Relaxed structures from a DFT study of H2O2 adsorbed on bare rutile SnO2(110)

They can include metastable forms and reference structures, such as a clean host or a free molecule. Learned potentials proposed many of the starting structures, and made any amorphous part.

A slab (H2O98Sn48), relaxed in r2SCAN+rVV10 with the first 72 atoms held:
148
Lattice="11.7086 0 0 4.0184 10.9974 0 0 0 30" pbc="T T F"
O 7.163 0.916 5
O 9.784 2.749 5
O 12.405 4.582 5
O 3.318 6.415 5
O 5.939 8.248 5
O 8.56 10.081 5
Sn 5.852 0 6.164
Sn 8.473 1.833 6.164
Sn 11.095 3.666 6.164
Sn 13.716 5.498 6.164
Sn 4.628 7.331 6.164
Sn 7.25 9.164 6.164
O 9.682 0.104 6.285
O 4.644 1.728 6.286
O 12.303 1.937 6.285
O 7.265 3.561 6.286
O 3.216 3.77 6.285
O 9.886 5.394 6.286
O 5.837 5.603 6.285
O 12.507 7.226 6.286
O 8.458 7.436 6.285
O 3.42 9.059 6.286
O 11.079 9.269 6.285
O 6.041 10.892 6.286
Sn 11.706 0 6.57
Sn 2.619 1.833 6.57
Sn 5.24 3.666 6.57
Sn 7.861 5.498 6.57
Sn 10.482 7.331 6.57
Sn 13.104 9.164 6.57
O 7.163 0.916 7.616
O 9.784 2.749 7.616
O 12.405 4.582 7.616
O 3.318 6.415 7.616
O 5.939 8.248 7.616
O 8.56 10.08 7.616
O 11.706 0 8.556
O 2.619 1.833 8.556
O 5.24 3.666 8.556
O 7.861 5.499 8.556
O 10.482 7.332 8.556
O 13.103 9.165 8.556
Sn 7.163 0.916 9.634
Sn 9.784 2.749 9.634
Sn 12.405 4.582 9.634
Sn 3.317 6.415 9.634
Sn 5.939 8.248 9.634
Sn 8.56 10.081 9.634
O 9.226 0.756 9.745
O 5.099 1.077 9.744
O 11.848 2.589 9.745
O 7.72 2.91 9.744
O 2.76 4.421 9.745
O 10.341 4.743 9.744
O 5.381 6.254 9.745
O 12.962 6.576 9.744
O 8.002 8.087 9.745
O 3.875 8.409 9.744
O 10.623 9.92 9.745
O 6.496 10.242 9.744
Sn 1.308 0.916 9.898
Sn 3.929 2.749 9.898
Sn 6.551 4.582 9.898
Sn 9.172 6.415 9.898
Sn 11.793 8.248 9.898
Sn 14.414 10.081 9.898
O 11.706 0 11.166
O 2.619 1.833 11.166
O 5.24 3.666 11.166
O 7.861 5.498 11.166
O 10.482 7.331 11.166
O 13.104 9.164 11.166
O 7.154 0.917 11.718
O 9.785 2.748 11.72
O 12.406 4.581 11.72
O 3.321 6.444 11.727
O 5.939 8.275 11.742
O 8.525 10.083 11.732
Sn 8.465 1.835 12.983
Sn 11.091 3.674 12.987
Sn 13.72 5.51 12.982
Sn 4.644 7.34 13.021
Sn 9.859 10.989 12.985
O 9.637 0.162 13.126
O 7.301 3.502 13.145
O 3.181 3.842 13.096
O 9.925 5.338 13.141
O 5.799 5.652 13.128
O 12.546 7.171 13.137
O 8.419 7.487 13.147
Sn 7.237 9.167 13.081
O 11.043 9.32 13.109
Sn 11.693 0.006 13.23
O 4.68 1.682 13.159
Sn 2.621 1.856 13.217
O 12.256 1.996 13.151
Sn 10.476 7.337 13.25
O 3.45 9.017 13.185
Sn 13.091 9.164 13.226
O 6.061 10.863 13.17
Sn 5.239 3.674 13.252
Sn 7.856 5.503 13.251
O 7.181 0.902 14.328
O 9.787 2.742 14.331
O 12.415 4.575 14.334
O 3.316 6.397 14.344
O 8.624 10.075 14.34
O 5.922 8.196 14.384
O 2.585 2.025 15.228
O 13.035 9.185 15.243
O 11.582 0.085 15.278
O 5.213 3.709 15.278
O 7.873 5.451 15.266
O 10.515 7.301 15.266
O 6.481 10.296 16.008
Sn 7.162 0.901 16.311
Sn 9.767 2.768 16.31
Sn 12.404 4.593 16.315
Sn 3.33 6.416 16.328
O 7.993 8.143 16.406
Sn 8.505 10.102 16.366
Sn 1.346 0.944 16.489
Sn 5.955 8.325 16.452
O 5.14 1.049 16.551
O 11.811 2.622 16.638
O 7.745 2.842 16.599
O 10.387 4.684 16.609
O 13.01 6.533 16.591
O 3.874 8.386 16.576
O 10.566 9.987 16.641
Sn 14.344 10.043 16.615
O 9.211 0.818 16.66
Sn 3.943 2.752 16.727
O 2.703 4.467 16.703
Sn 6.533 4.604 16.723
O 5.326 6.341 16.656
Sn 9.147 6.436 16.694
Sn 11.757 8.246 16.73
O 2.683 1.593 17.824
O 5.24 3.657 17.904
O 7.864 5.5 17.876
O 10.468 7.309 17.888
O 13.099 9.177 17.871
O 4.083 10.958 17.861
O 6.237 9.144 18.401
O 7.465 9.967 18.433
H 4.598 10.334 18.409
H 7.116 10.901 18.49

A slab (H2O98Sn48), relaxed in r2SCAN+rVV10 with the first 72 atoms held:
148
Lattice="11.7086 0 0 4.0184 10.9974 0 0 0 30" pbc="T T F"
O 7.163 0.916 5
O 9.784 2.749 5
O 12.405 4.582 5
O 3.318 6.415 5
O 5.939 8.248 5
O 8.56 10.081 5
Sn 5.852 0 6.164
Sn 8.473 1.833 6.164
Sn 11.095 3.666 6.164
Sn 13.716 5.498 6.164
Sn 4.628 7.331 6.164
Sn 7.25 9.164 6.164
O 9.682 0.104 6.285
O 4.644 1.728 6.286
O 12.303 1.937 6.285
O 7.265 3.561 6.286
O 3.216 3.77 6.285
O 9.886 5.394 6.286
O 5.837 5.603 6.285
O 12.507 7.226 6.286
O 8.458 7.436 6.285
O 3.42 9.059 6.286
O 11.079 9.269 6.285
O 6.041 10.892 6.286
Sn 11.706 0 6.57
Sn 2.619 1.833 6.57
Sn 5.24 3.666 6.57
Sn 7.861 5.498 6.57
Sn 10.482 7.331 6.57
Sn 13.104 9.164 6.57
O 7.163 0.916 7.616
O 9.784 2.749 7.616
O 12.405 4.582 7.616
O 3.318 6.415 7.616
O 5.939 8.248 7.616
O 8.56 10.08 7.616
O 11.706 0 8.556
O 2.619 1.833 8.556
O 5.24 3.666 8.556
O 7.861 5.499 8.556
O 10.482 7.332 8.556
O 13.103 9.165 8.556
Sn 7.163 0.916 9.634
Sn 9.784 2.749 9.634
Sn 12.405 4.582 9.634
Sn 3.317 6.415 9.634
Sn 5.939 8.248 9.634
Sn 8.56 10.081 9.634
O 9.226 0.756 9.745
O 5.099 1.077 9.744
O 11.848 2.589 9.745
O 7.72 2.91 9.744
O 2.76 4.421 9.745
O 10.341 4.743 9.744
O 5.381 6.254 9.745
O 12.962 6.576 9.744
O 8.002 8.087 9.745
O 3.875 8.409 9.744
O 10.623 9.92 9.745
O 6.496 10.242 9.744
Sn 1.308 0.916 9.898
Sn 3.929 2.749 9.898
Sn 6.551 4.582 9.898
Sn 9.172 6.415 9.898
Sn 11.793 8.248 9.898
Sn 14.414 10.081 9.898
O 11.706 0 11.166
O 2.619 1.833 11.166
O 5.24 3.666 11.166
O 7.861 5.498 11.166
O 10.482 7.331 11.166
O 13.104 9.164 11.166
O 7.175 0.918 11.717
O 9.787 2.745 11.727
O 12.399 4.572 11.719
O 3.32 6.415 11.717
O 5.939 8.247 11.72
O 8.558 10.078 11.717
Sn 8.48 1.836 13.008
Sn 11.09 3.661 13.009
Sn 13.716 5.498 12.977
Sn 4.629 7.33 12.986
Sn 7.25 9.162 12.987
Sn 9.871 10.996 12.974
O 4.683 1.671 13.127
O 7.302 3.508 13.146
O 3.178 3.827 13.137
O 9.922 5.34 13.146
O 5.797 5.66 13.142
O 12.547 7.17 13.128
O 8.419 7.492 13.141
O 3.461 9.001 13.135
O 11.039 9.323 13.138
O 6.081 10.834 13.136
O 9.649 0.157 13.16
Sn 2.623 1.832 13.243
O 12.265 1.985 13.16
Sn 5.24 3.664 13.248
Sn 10.485 7.33 13.248
Sn 13.103 9.161 13.246
Sn 4.02 10.991 13.249
Sn 7.861 5.499 13.25
O 7.143 0.908 14.31
O 12.417 4.599 14.315
O 3.321 6.421 14.333
O 5.938 8.249 14.332
O 8.554 10.079 14.332
O 9.777 2.76 14.355
O 2.651 1.814 15.258
O 5.229 3.671 15.266
O 7.845 5.526 15.273
O 10.485 7.339 15.266
O 13.116 9.126 15.262
O 4.055 10.94 15.277
Sn 7.155 0.903 16.289
Sn 12.422 4.581 16.296
Sn 3.326 6.422 16.318
Sn 5.942 8.244 16.313
Sn 8.554 10.073 16.316
Sn 9.784 2.745 16.377
O 9.173 0.776 16.475
O 11.839 2.642 16.469
O 7.728 2.833 16.53
O 5.131 1.01 16.608
O 2.736 4.48 16.592
O 10.415 4.705 16.565
O 5.354 6.31 16.622
O 13.014 6.522 16.612
O 7.96 8.132 16.623
O 3.924 8.367 16.642
O 10.579 9.964 16.589
O 6.523 10.181 16.634
Sn 1.315 0.935 16.676
Sn 3.936 2.748 16.723
Sn 6.561 4.562 16.706
Sn 9.19 6.401 16.706
Sn 11.796 8.243 16.722
Sn 14.398 10.088 16.692
O 11.614 0.151 17.882
O 2.605 1.838 17.875
O 5.247 3.667 17.887
O 7.948 5.379 17.884
O 10.48 7.332 17.887
O 13.105 9.179 17.882
O 9.616 2.625 18.586
H 11.078 1.403 18.828
H 9.396 3.5 18.96
O 10.861 2.291 19.271

A slab (H2O98Sn48), relaxed in r2SCAN+rVV10 with the first 72 atoms held:
148
Lattice="11.7086 0 0 4.0184 10.9974 0 0 0 30" pbc="T T F"
O 7.163 0.916 5
O 9.784 2.749 5
O 12.405 4.582 5
O 3.318 6.415 5
O 5.939 8.248 5
O 8.56 10.081 5
Sn 5.852 0 6.164
Sn 8.473 1.833 6.164
Sn 11.095 3.666 6.164
Sn 13.716 5.498 6.164
Sn 4.628 7.331 6.164
Sn 7.25 9.164 6.164
O 9.682 0.104 6.285
O 4.644 1.728 6.286
O 12.303 1.937 6.285
O 7.265 3.561 6.286
O 3.216 3.77 6.285
O 9.886 5.394 6.286
O 5.837 5.603 6.285
O 12.507 7.226 6.286
O 8.458 7.436 6.285
O 3.42 9.059 6.286
O 11.079 9.269 6.285
O 6.041 10.892 6.286
Sn 11.706 0 6.57
Sn 2.619 1.833 6.57
Sn 5.24 3.666 6.57
Sn 7.861 5.498 6.57
Sn 10.482 7.331 6.57
Sn 13.104 9.164 6.57
O 7.163 0.916 7.616
O 9.784 2.749 7.616
O 12.405 4.582 7.616
O 3.318 6.415 7.616
O 5.939 8.248 7.616
O 8.56 10.08 7.616
O 11.706 0 8.556
O 2.619 1.833 8.556
O 5.24 3.666 8.556
O 7.861 5.499 8.556
O 10.482 7.332 8.556
O 13.103 9.165 8.556
Sn 7.163 0.916 9.634
Sn 9.784 2.749 9.634
Sn 12.405 4.582 9.634
Sn 3.317 6.415 9.634
Sn 5.939 8.248 9.634
Sn 8.56 10.081 9.634
O 9.226 0.756 9.745
O 5.099 1.077 9.744
O 11.848 2.589 9.745
O 7.72 2.91 9.744
O 2.76 4.421 9.745
O 10.341 4.743 9.744
O 5.381 6.254 9.745
O 12.962 6.576 9.744
O 8.002 8.087 9.745
O 3.875 8.409 9.744
O 10.623 9.92 9.745
O 6.496 10.242 9.744
Sn 1.308 0.916 9.898
Sn 3.929 2.749 9.898
Sn 6.551 4.582 9.898
Sn 9.172 6.415 9.898
Sn 11.793 8.248 9.898
Sn 14.414 10.081 9.898
O 11.706 0 11.166
O 2.619 1.833 11.166
O 5.24 3.666 11.166
O 7.861 5.498 11.166
O 10.482 7.331 11.166
O 13.104 9.164 11.166
O 7.185 0.921 11.724
O 9.801 2.753 11.742
O 12.386 4.561 11.732
O 3.303 6.423 11.72
O 5.93 8.258 11.72
O 8.552 10.091 11.719
Sn 5.859 0.006 12.978
Sn 8.486 1.845 13.018
Sn 13.702 5.492 12.987
Sn 4.622 7.329 12.983
Sn 7.249 9.166 12.986
O 4.695 1.676 13.115
O 7.297 3.511 13.149
Sn 11.088 3.664 13.079
O 3.185 3.827 13.129
O 5.787 5.662 13.118
O 12.538 7.177 13.136
O 8.414 7.499 13.126
O 11.036 9.33 13.113
O 9.652 0.149 13.171
Sn 2.632 1.838 13.221
O 12.272 1.976 13.179
O 9.915 5.35 13.159
Sn 7.853 5.502 13.241
Sn 10.478 7.338 13.245
O 3.457 9.006 13.156
Sn 13.094 9.16 13.228
O 6.074 10.834 13.158
Sn 15.723 10.994 13.244
Sn 5.241 3.67 13.252
O 7.159 0.894 14.335
O 12.446 4.609 14.343
O 3.319 6.425 14.333
O 5.936 8.247 14.33
O 8.558 10.087 14.332
O 9.755 2.719 14.381
O 2.737 1.787 15.225
O 7.771 5.574 15.249
O 13.068 9.139 15.247
O 5.23 3.683 15.275
O 10.438 7.439 15.26
O 4.042 10.914 15.306
O 11.876 2.597 16.226
O 10.358 4.755 16.212
Sn 7.173 0.907 16.318
Sn 3.308 6.411 16.316
Sn 5.943 8.236 16.308
Sn 8.551 10.097 16.314
Sn 9.802 2.791 16.444
Sn 12.378 4.562 16.372
O 9.197 0.788 16.612
Sn 1.358 0.974 16.555
O 5.14 1.022 16.628
O 7.733 2.834 16.573
O 2.719 4.476 16.61
O 5.327 6.319 16.643
Sn 9.171 6.402 16.637
O 13.005 6.524 16.61
O 7.963 8.164 16.639
O 3.912 8.381 16.628
Sn 14.348 10.049 16.615
O 6.5 10.194 16.612
Sn 3.944 2.769 16.73
Sn 6.558 4.57 16.719
Sn 11.772 8.223 16.736
O 10.576 9.967 16.654
O 2.575 1.842 17.843
O 11.695 0.06 17.888
O 5.242 3.68 17.905
O 7.917 5.461 17.852
O 10.519 7.193 17.879
O 13.113 9.161 17.875
O 10.385 2.99 18.442
O 11.447 4.005 18.525
H 11.323 0.662 18.55
H 10.941 4.781 18.832

A slab (H2O98Sn48), relaxed in r2SCAN+rVV10 with the first 72 atoms held:
148
Lattice="11.7086 0 0 4.0184 10.9974 0 0 0 30" pbc="T T F"
O 7.163 0.916 5
O 9.784 2.749 5
O 12.405 4.582 5
O 3.318 6.415 5
O 5.939 8.248 5
O 8.56 10.081 5
Sn 5.852 0 6.164
Sn 8.473 1.833 6.164
Sn 11.095 3.666 6.164
Sn 13.716 5.498 6.164
Sn 4.628 7.331 6.164
Sn 7.25 9.164 6.164
O 9.682 0.104 6.285
O 4.644 1.728 6.286
O 12.303 1.937 6.285
O 7.265 3.561 6.286
O 3.216 3.77 6.285
O 9.886 5.394 6.286
O 5.837 5.603 6.285
O 12.507 7.226 6.286
O 8.458 7.436 6.285
O 3.42 9.059 6.286
O 11.079 9.269 6.285
O 6.041 10.892 6.286
Sn 11.706 0 6.57
Sn 2.619 1.833 6.57
Sn 5.24 3.666 6.57
Sn 7.861 5.498 6.57
Sn 10.482 7.331 6.57
Sn 13.104 9.164 6.57
O 7.163 0.916 7.616
O 9.784 2.749 7.616
O 12.405 4.582 7.616
O 3.318 6.415 7.616
O 5.939 8.248 7.616
O 8.56 10.08 7.616
O 11.706 0 8.556
O 2.619 1.833 8.556
O 5.24 3.666 8.556
O 7.861 5.499 8.556
O 10.482 7.332 8.556
O 13.103 9.165 8.556
Sn 7.163 0.916 9.634
Sn 9.784 2.749 9.634
Sn 12.405 4.582 9.634
Sn 3.317 6.415 9.634
Sn 5.939 8.248 9.634
Sn 8.56 10.081 9.634
O 9.226 0.756 9.745
O 5.099 1.077 9.744
O 11.848 2.589 9.745
O 7.72 2.91 9.744
O 2.76 4.421 9.745
O 10.341 4.743 9.744
O 5.381 6.254 9.745
O 12.962 6.576 9.744
O 8.002 8.087 9.745
O 3.875 8.409 9.744
O 10.623 9.92 9.745
O 6.496 10.242 9.744
Sn 1.308 0.916 9.898
Sn 3.929 2.749 9.898
Sn 6.551 4.582 9.898
Sn 9.172 6.415 9.898
Sn 11.793 8.248 9.898
Sn 14.414 10.081 9.898
O 11.706 0 11.166
O 2.619 1.833 11.166
O 5.24 3.666 11.166
O 7.861 5.498 11.166
O 10.482 7.331 11.166
O 13.104 9.164 11.166
O 7.181 0.937 11.732
O 9.766 2.745 11.742
O 12.383 4.577 11.724
O 3.325 6.405 11.719
O 5.947 8.238 11.72
O 8.574 10.073 11.72
Sn 5.865 0.006 12.987
Sn 11.081 3.653 13.018
Sn 13.709 5.492 12.978
Sn 4.628 7.329 12.985
Sn 7.255 9.166 12.983
O 4.674 1.671 13.128
Sn 8.48 1.834 13.079
O 12.271 1.987 13.149
O 3.163 3.822 13.115
O 12.55 7.165 13.112
O 3.463 8.996 13.125
O 11.047 9.319 13.136
O 6.09 10.833 13.117
O 9.652 0.147 13.159
O 7.296 3.522 13.179
Sn 5.227 3.66 13.221
O 9.915 5.348 13.17
Sn 7.863 5.501 13.244
O 5.803 5.661 13.158
Sn 10.492 7.335 13.228
O 8.421 7.49 13.156
Sn 13.108 9.157 13.245
Sn 4.024 10.993 13.24
Sn 2.618 1.828 13.252
O 7.121 0.889 14.343
O 12.408 4.603 14.335
O 3.319 6.408 14.332
O 5.941 8.248 14.33
O 8.558 10.07 14.333
O 9.812 2.78 14.381
O 5.123 3.709 15.224
O 10.519 7.354 15.247
O 4.106 10.92 15.249
O 2.63 1.813 15.274
O 7.836 5.58 15.306
O 13.148 9.054 15.26
O 9.21 0.74 16.207
O 7.692 2.899 16.226
Sn 12.396 4.589 16.318
Sn 3.327 6.396 16.314
Sn 5.935 8.258 16.308
Sn 8.57 10.082 16.316
Sn 7.19 0.934 16.371
Sn 9.766 2.704 16.444
O 5.14 1.02 16.609
O 11.835 2.662 16.571
O 2.72 4.473 16.627
Sn 6.502 4.522 16.554
O 10.372 4.708 16.613
O 5.378 6.3 16.611
Sn 9.238 6.444 16.614
O 7.966 8.112 16.628
O 3.915 8.33 16.639
O 10.582 9.97 16.609
Sn 14.415 10.091 16.636
O 6.551 10.175 16.642
Sn 1.301 0.926 16.719
Sn 3.916 2.726 16.73
O 13.01 6.526 16.653
Sn 11.814 8.271 16.736
O 5.284 3.654 17.842
O 11.651 0.035 17.851
O 2.617 1.816 17.904
O 7.873 5.436 17.887
O 10.473 7.333 17.874
O 13.066 9.303 17.878
O 9.183 2.501 18.441
O 8.119 1.488 18.523
H 8.245 4.833 18.548
H 8.623 0.708 18.822
